Pt2Pd3Y (space group P6/mmm) / GGA-PBE / computed band gap: 0.00 eV
Hf2SrN3 (space group P-3m1) / GGA-PBEsol / computed band gap: 0.00 eV
CoLi2O2F (space group R3m), nonmagnetic calculation / r²SCAN+U / computed band gap: 2.29 eV
B1 lanthanum arsenide / HSE06 hybrid DFT / computed band gap: 0.00 eV
AuRbO2 (space group Cmcm) / r2SCAN meta-GGA / computed band gap: 1.95 eV
tetragonal potassium copper fluoride (space group I4/mcm) / r²SCAN+rVV10 / computed band gap: 1.18 eV
GaCdSbTe (space group R3m) / HSE06 hybrid DFT / computed band gap: 0.69 eV
VNiSn (space group P63/mmc) / r2SCAN meta-GGA / computed band gap: 0.00 eV
potassium hexafluorohafnate (space group P-3) / r²SCAN+rVV10 / computed band gap: 8.03 eV
HgSe2C2N2 (space group P21/c) / HSE06 hybrid DFT / computed band gap: 3.18 eV
LaCsTe2 (space group R-3m) / DD-RSH-CAM with spin-orbit coupling / computed band gap: 2.30 eV
AgLuTe2 (space group I41/amd) / HSE06 hybrid DFT / computed band gap: 0.77 eV
SiCH2Br2 (space group Ama2) / DD-RSH-CAM with spin-orbit coupling / computed band gap: 7.05 eV
iridium(III) sulfide (space group R-3c) / HSE06 hybrid DFT / computed band gap: 2.03 eV
NbS2Br2 (space group C2/m) / HSE06 hybrid DFT / computed band gap: 2.34 eV
beta-Si3N4 (space group P63/m) / r²SCAN+rVV10 / computed band gap: 4.96 eV [experiment: Si3N4 (amorphous): band gap 5.0 eV (298 K)]